Calculated properties

AlSb (space group F-43m), in tension along [110], other stresses relaxed by r2SCAN meta-GGA => bond distance r_Al–Sb (bond with the largest elongation, ε_tensile = 0%) 2.674 angstrom, bond distance r_Al–Sb (bond with the largest elongation, ε_tensile = 1%) 2.683 angstrom, bond distance r_Al–Sb (bond with the largest elongation, ε_tensile = 2.5%) 2.696 angstrom, bond distance r_Al–Sb (bond with the largest elongation, ε_tensile = 5%) 2.720 angstrom, bond distance r_Al–Sb (bond with the largest elongation, ε_tensile = 7.5%) 2.745 angstrom, bond distance r_Al–Sb (bond with the largest elongation, ε_tensile = 10%) 2.773 angstrom